Calculated properties

Ge(100)-(2×1) with the dangling bond of each dimer atom saturated by H, band of the symmetric Hf-Cl stretch of Cl bonded to Hf (one mode per cell) at the reacting site after the step Ge-H* + HfCl4 → Ge-HfCl3* + HCl, 1.3 nm² per periodic cell
functional: r²SCAN+rVV10
remark: the product may have lower forms
average length of the stretching bonds: 2.305 Å
Cartesian spring constant between the bonded atoms along the internuclear axis: 16.0 eV/Å²

In2O3 (amorphous), O atom (bonded to 3 In; 3.03 Å from the defect) at an O vacancy (charge +2; the missing O was bonded to 3 In; nearest metals In at 2.2 Å, In at 2.4 Å, In at 2.6 Å, In at 3.2 Å and In at 3.6 Å)
functional: LAK on r²SCAN geometries
remark: such values missed their lab check; a learned potential made the glass
oxygen-17 quadrupolar coupling C_Q: 5.17 MHz

α-quartz SiO2 (P3221), N on O's site next to N on O's site, charge +1, spin 1/2, about C1 symmetry
functional: DD-PBE0 on HSE06 geometries
total spin-up minus spin-down population of the N atoms: 0.93 electrons
total spin-up minus spin-down population of the O atoms: 0.05 electrons
total spin-up minus spin-down population of the Si atoms: 0.02 electrons

dissociation step *CH3C(C)CH → *CH3CC + *CH on the (110) facet of CoAl terminated by both Al and Co
functional: r²SCAN+rVV10//rev-vdW-DF2
remark: the same calculation in rev-vdW-DF2 missed its lab check; the slab's lower magnetic state isn't used
forward barrier E_a,fwd, referenced to the adsorbed reactant: 0.62 eV

single W adatom on Si(100)-(2×1), with one OH and one H on each dimer, and every OH on the same side of the row, adsorbate–surface reactions permitted
functional: HSE06+D3(BJ)//r²SCAN+rVV10
remark: the same calculation in r2SCAN+rVV10 missed its lab check; an atom lies within the surface; it reacts with the surface, and a lower structure may well be missing
adatom binding energy E_b, free-atom reference (positive = bound): 4.18 eV

dissociation of Al(N(CH3)2)3Cl* into Al(N(CH3)2)3* and Cl* on Al-terminated θ-CuAl2(001)
functional: harmonic transition-state theory on r²SCAN+rVV10//rev-vdW-DF2
remark: the same calculation in rev-vdW-DF2 missed its lab check on barriers
base-10 logarithm of the forward reaction rate constant in s⁻¹ at 200 °C: 2.9
base-10 logarithm of the forward reaction rate constant in s⁻¹ at 300 °C: 4.8
base-10 logarithm of the forward reaction rate constant in s⁻¹ at 400 °C: 6.2
log10 of the reverse reaction rate per site in s⁻¹ at unit coverages and 300 °C: 5.9

the reaction CH3C(CH2)(CH3)N* → CH3C(CH2)CH3* + N* on Si-terminated Mo3Si(110)
functional: harmonic transition-state theory on RPBE//rev-vdW-DF2
base-10 logarithm of the forward reaction rate constant in s⁻¹ at 200 °C: 5.3
base-10 logarithm of the forward reaction rate constant in s⁻¹ at 300 °C: 6.9
base-10 logarithm of the forward reaction rate constant in s⁻¹ at 400 °C: 8.0
log10 of the reverse reaction rate per site in s⁻¹ at unit coverages and 300 °C: 10.9

Mo2N (I4_1/amd, tetragonal), Cl randomly substituted for N, 19% of N sites, equivalent to 6.2 per 100 total lattice sites
functional: DFT (PBEsol)
remark: the perfect host distorts too; even the perfect host changes shape in PBEsol, so it may not keep this structure; a cell changed shape, which a film might not allow; not fully relaxed
typical Cl–Cl nearest-neighbor distance: 4.12 Å
typical shortest Cl–N distance for each Cl atom: 2.71 Å
typical shortest Cl–Mo distance for each Cl atom: 2.31 Å
typical N–N nearest-neighbor distance: 2.82 Å
typical shortest N–Mo distance for each N atom: 2.05 Å
typical Mo–Mo nearest-neighbor distance: 2.70 Å